Mg3TaSe4 (space group Cmmm); MACE-MPA-0 (machine-learned potential); E_form: -0.80 eV/atom
hexagonal Au3InSn2 (space group #191); MACE-MPA-0 (machine-learned potential) (remark: doubtful: it relaxed to a cell whose proportions differ from the given one's by over 8%); E_form: -0.05 eV/atom
rhombohedral Sc4AuNi2Zn (space group #166); WC (remark: doubtful: it includes the strain energy of another functional's geometry); E_form: -0.54 eV/atom
monoclinic Pb2Se3 (space group #15); HSE06 (remark: doubtful: it includes the strain energy of another functional's geometry); E_form: -0.38 eV/atom
tetragonal Zr2NbGe2 (space group #127); MS1 (remark: doubtful: it includes the strain energy of another functional's geometry); E_form: -0.84 eV/atom
orthorhombic Ca2FeCuO4 (space group #65); r²SCAN; E_form: -2.18 eV/atom
trigonal KNaPH (space group #156); HSE06; E_form: -0.36 eV/atom
monoclinic Fe2Pt3Mn2 (space group #12); r²SCAN (remark: not the ground state); E_form: -0.38 eV/atom
tetragonal GdPdSn2 (space group #129); r²SCAN; E_form: -0.66 eV/atom
orthorhombic Sc3Mn2PtGe3 (space group #38), FM spin arrangement; vdW-DF2; E_form: -0.58 eV/atom
In2TiSe3 (space group P21/m); TM (remark: doubtful: it includes the strain energy of another functional's geometry); E_form: -0.69 eV/atom
rhombohedral Zr3Ti3Ir2 (space group #155); RPA@r2SCAN; E_form: -0.46 eV/atom